{"formula": "bismuth antimonide", "sg": "R3m", "case": "(11-20) surface plane, 13.3 Å film", "xc": "DFT (PBEsol)", "computed smallest direct gap [eV]": 0.290}